r2SCAN + Landauer transport gives Sn at the Σ3 (111)[1-10] STGB in bcc W (occupying W lattice sites, 1.44 solutes per nm²) (remark: this method missed its lab check on pure metals' clean boundaries; the functionals differ widely on the added resistance; may not be converged) an increase in resistance-area product over the clean boundary of 0.020 fΩ m², a specific resistance of 1.49 fΩ m², a mean electron reflectance of 55.8 % and an area-normalised Landauer conductance, G/A of 0.3740 ×10¹⁵ S/m².
PBEsol + Landauer transport predicts that the fcc Cu Σ13 (510)[001] symmetric tilt GB with N at the boundary (interstitial, 1.02 solute atoms/nm²) (remark: the same calculation in r2SCAN missed its lab check on pure metals' clean boundaries; may not be converged) has an increase in resistance-area product over the clean boundary of 0.151 fΩ m², a specific resistance of 0.263 fΩ m², a mean electron reflectance of 22.9 % and an area-normalised Landauer conductance, G/A of 0.8727 ×10¹⁵ S/m².
PBEsol + Landauer transport gives N at the Σ3 (111)[1-10] symmetric tilt grain boundary (coherent twin) in fcc Ir (interstitial, 3.12 solute atoms per nm²) (remark: the same calculation in r2SCAN missed its lab check on pure metals' clean boundaries; may not be converged) an increase in resistance-area product over the clean boundary of 0.218 fΩ m², a specific resistance of 0.315 fΩ m², a mean electron reflectance of 37.6 % and an area-normalised Landauer conductance, G/A of 1.194 ×10¹⁵ S/m².
LDA + Landauer transport gives Ni substituting for Al at the Σ3 (111)[1-10] symmetric tilt grain boundary in CsCl-type RuAl (1.62 solute atoms per nm²) (remark: the same calculation in r2SCAN missed its lab check on pure metals' clean boundaries; may not be converged; its magnetic state is unsure) an increase in resistance-area product over the clean boundary of 0.26 fΩ m², a specific resistance of 1.74 fΩ m², a mean electron reflectance of 70.8 % and an area-normalised Landauer conductance, G/A of 0.4056 ×10¹⁵ S/m².
LAK + Landauer transport gives interstitial B at the Σ5 (310)[001] symmetric tilt grain boundary in θ-CuAl2 (1.1 solute atoms/nm²) (remark: the same calculation in r2SCAN missed its lab check on pure metals' clean boundaries; may include another fault beside the boundary; may not be converged) an increase in resistance-area product over the clean boundary of 0.117 fΩ m², a specific resistance of 0.641 fΩ m², a mean electron reflectance of 36.8 % and an area-normalised Landauer conductance, G/A of 0.5747 ×10¹⁵ S/m².
PBEsol + Landauer transport gives H at the Σ3 (112)[1-10] symmetric tilt grain boundary in fcc Al (interstitial, 5.12 solute atoms per nm²) (remark: the same calculation in r2SCAN missed its lab check on pure metals' clean boundaries; the solute changed the boundary's structure; may not be converged) an increase in resistance-area product over the clean boundary of 0.077 fΩ m², a specific resistance of 0.373 fΩ m², a mean electron reflectance of 35.8 % and an area-normalised Landauer conductance, G/A of 0.9596 ×10¹⁵ S/m².
PBEsol + Landauer transport predicts that Mg at the Σ = 9 (221)[1-10] symmetric tilt grain boundary in fcc Rh (occupying Rh lattice sites, 2.31 solutes per nm²) (remark: the same calculation in r2SCAN missed its lab check on pure metals' clean boundaries; may not be converged) has an increase in resistance-area product over the clean boundary of 0.111 fΩ m², a specific resistance of 0.518 fΩ m², a mean electron reflectance of 53.8 % and an area-normalised Landauer conductance, G/A of 1.037 ×10¹⁵ S/m².
r2SCAN + Landauer transport gives Ru at the Σ5 twist boundary on the (001) plane of bcc Mo (occupying Mo lattice sites, 2.01 solutes per nm²) (remark: this method missed its lab check on pure metals' clean boundaries; may not be converged) an increase in resistance-area product over the clean boundary of 0.080 fΩ m², a specific resistance of 1.20 fΩ m², a mean electron reflectance of 59.7 % and an area-normalised Landauer conductance, G/A of 0.4981 ×10¹⁵ S/m².
LAK + Landauer transport gives S in place of Si at the (101) twin boundary in C54-phase TiSi2 (solute loading 1.24 atoms nm⁻², a the shortest axis, c the longest) (remark: the same calculation in r2SCAN missed its lab check on pure metals' clean boundaries; the solute hardly binds there; the solute's site lies off the boundary plane; may not be converged) an increase in resistance-area product over the clean boundary of 0.236 fΩ m², a specific resistance of 1.20 fΩ m², a mean electron reflectance of 43.7 % and an area-normalised Landauer conductance, G/A of 0.3641 ×10¹⁵ S/m².
LAK + Landauer transport gives Mo-for-Al substitution at the Σ3 (112)[1-10] STGB of L1₂-ordered Al3Sc (0.61 solute atoms/nm²) (remark: the same calculation in r2SCAN missed its lab check on pure metals' clean boundaries; may not be converged) an increase in resistance-area product over the clean boundary of -0.020 fΩ m², a specific resistance of 1.75 fΩ m², a mean electron reflectance of 49.6 % and an area-normalised Landauer conductance, G/A of 0.2830 ×10¹⁵ S/m².